Formula & System & Functional & Remark & Isotropic hyperfine constant A_iso of ¹¹⁵In [MHz] & ¹¹⁵In HFCC (smallest-magnitude principal component) [MHz] & Principal value of A(¹¹⁵In) with the second-largest magnitude [MHz] & Principal ¹¹⁵In hyperfine coupling constant of greatest magnitude [MHz] \\
\hline
InGaZnO4 (amorphous, quench rate = 270 K/ps) & In atom (neighbours O at 2.02, 2.04, 2.24, 2.26 and 2.37 Å; nearest metal Ga at 2.91 Å; 2.26 Å from the defect) at an O vacancy (charge +1; the missing O was bonded to 2 In and 2 Zn; nearest metals Zn at 1.9 Å, In at 2.2 Å, In at 2.3 Å, Zn at 2.5 Å and Zn at 3.2 Å) & r²SCAN & not checked against measurements; a learned potential made the glass; this method's Ga and In couplings were 30 to 70% too small in two measured radicals; the isotropic part lacks core polarization; this form is never the stable one in HSE06 & 288 & 271 & 274 & 320 \\